| compound | space group | theory | angle between the a and c axes of the conventional cell [deg] |
|---|---|---|---|
| CaPbHfTiO6 | Pm | r²SCAN | 90.04 |